{"compound": "NiPO4", "space_group": "P3121", "method": "PBE", "magnetic moment [μB/atom]": 0.50}